Computed values

Formula, Space group, System, Theory, Remark, Result, expt.
rhombohedral alumina(01-12) with an IrGe4(0001) overlayer, -, -, r²SCAN+rVV10, this method failed a lab check: work of separation, ideal work of separation (W_sep) 0.64 J m⁻², -
tetragonal Mn2Co2IrPtGa2, "P-4m2, No. 115", -, r2SCAN, -, abs(CQ) for Ir 16.1 MHz; highest NQR transition frequency for Ir 8.03 MHz; principal component of the electric field gradient at the platinum site 1.06 ×10²¹ V/m²; electric field gradient asymmetry η at the platinum nucleus 0.00, -
monoclinic RbPdAuCl6, "Cm, No. 8", -, r²SCAN+rVV10, -, principal component of the electric field gradient at the gold site 4.84 ×10²¹ V/m²; electric field gradient asymmetry η at the gold nucleus 0.69, -
triclinic Ba6AgN3, "P-1, No. 2", -, r²SCAN+rVV10, -, worst-axis ρ0λ 420 ×10⁻¹⁶ Ω m², -
Sr8GaAl2, C2/m, -, r2SCAN, -, electric field gradient asymmetry η at the gallium nucleus 0.13, -
tetragonal U2N2Te, "I4/mmm, No. 139", -, r2SCAN, -, cohesive energy 6.24 eV per atom; DOS(EF) 0.42 per eV per atom; Sommerfeld parameter γ from the bare DOS at EF 4.90 mJ/(mol K²); density 10.72 g/cm3, "density 10.64 g/cm³ ((Na0.25Bi0.75)2O2Cl type, X-ray density)"
Sr2RhIrZn6, R-3m, -, r2SCAN, -, electric field gradient asymmetry η at the strontium nucleus 0.00, -
ScFe4B2, Cmmm, -, r²SCAN+SOC, -, MAE per unit volume 0.015 MJ/m³; MAE 0.0018 meV per magnetic atom, -
rhombohedral gallium oxide (10-11) with a dimolybdenum carbide (010) overlayer, -, -, r²SCAN+rVV10, this method failed a lab check: work of separation, ideal work of separation (W_sep) 2.69 J m⁻², -
monoclinic Ca11Al14O32, "C2, No. 5", holes in the valence band, r²SCAN+SOC, "The holes are so heavy that they may hop rather than move in bands, which the calculation assumes", peak relaxation-time-normalized power factor at 900 K 0.24 ×10¹⁰ W/(m K² s), -
cubic sodium thioarsenite, "P213, No. 198", "gadolinium incorporated on the sodium sublattice, at (0.82, 0.82, 0.82), Wyckoff 4a", r²SCAN with HSE06 band edges, further charges may be stable; 4f levels left out, (2+/+) thermodynamic transition level above the valence band edge 1.83 eV; (2+/+) thermodynamic transition level below the conduction band edge 1.60 eV, -
tetragonal Ca2IrPd3Sn4, "P-4m2, No. 115", 193Ir Mössbauer spectroscopy, r2SCAN, -, ΔEQ(Ir) -0.56 mm/s; principal component of the electric field gradient at the iridium site -3.63 ×10²¹ V/m²; electric field gradient asymmetry η at the iridium nucleus 0.00, -
orthorhombic MnGaSe3, "Cmc21, No. 36", -, r²SCAN+rVV10, -, rms atomic displacement of manganese per Cartesian direction at 0 K 0.047 Å; rms atomic displacement of gallium per Cartesian direction at 0 K 0.045 Å; rms atomic displacement of selenium per Cartesian direction at 0 K 0.045 Å, -
"O-Zr glass (33.3 at.% Zr, balance O)", -, cobalt in an interstitial position, HSE06, this method missed its lab check; a learned potential made the glass, "standard deviation of the vertical +4 → +3 trap level above the valence band edge, taken over sites 0.43 eV", -
trigonal AlSiCN, "P3m1, No. 156", -, r2SCAN, signs depend on the cell's orientation, r13 0.27 pm/V; r51 0.09 pm/V, -
rhombohedral CaSc(BO3)2, "R-3, No. 148", -, r2SCAN, -, Curie temperature TC 76 K; magnon stiffness 376 meV Å²; exchange constant A 1.3 pJ/m, -
orthorhombic Fr2CrS2, "Ibam, No. 72", -, r²SCAN+SOC, -, orbital magnetic moment of chromium with spins along c -0.018 Bohr magnetons, -
cubic Ba2PdNbO6, "Fm-3m, No. 225", -, r2SCAN, -, antiferromagnetic-to-paramagnetic transition temperature 196 K; TMF 329 K; Curie-Weiss temperature θCW 249 K; width of the magnon spectrum 499 meV, -
orthorhombic La2IrAg, "Pnma, No. 62", -, r2SCAN, -, electric field gradient asymmetry η at the lanthanum nucleus 0.89; principal component of the electric field gradient at the iridium site 13.1 ×10²¹ V/m²; electric field gradient asymmetry η at the iridium nucleus 0.86, -
hexagonal silver chromium disulfide, "P63/mmc, No. 194", -, r²SCAN+SOC, -, orbital magnetic moment of chromium with spins along c -0.011 Bohr magnetons; Cr orbital moment for magnetization along the a axis -0.019 Bohr magnetons, -
orthorhombic Rb2Au3Tl, "Pmma, No. 51", holes in the valence band, HSE06+SOC, -, peak relaxation-time-normalized power factor at 300 K 0.17 ×10¹⁰ W/(m K² s); peak relaxation-time-normalized power factor at 600 K 0.26 ×10¹⁰ W/(m K² s); peak relaxation-time-normalized power factor at 900 K 0.67 ×10¹⁰ W/(m K² s), -
rhombohedral BaNiRh2, "R-3m, No. 166", -, r2SCAN, -, E_above_hull 58 meV/atom, -
rhombohedral CaFe2O(BO3)2, "R32, No. 155", -, r²SCAN+SOC, -, μ_orb of Fe (spins ∥ [0.08 0.16 1]) 0.012 Bohr magnetons; Fe orbital moment for magnetization along the a axis 0.016 Bohr magnetons, -
tetragonal Pd2Au, "I4/mmm, No. 139", 197Au Mössbauer spectroscopy, r2SCAN, -, ΔEQ(Au) 0.09 mm/s; principal component of the electric field gradient at the gold site 0.86 ×10²¹ V/m²; electric field gradient asymmetry η at the gold nucleus 0.00, -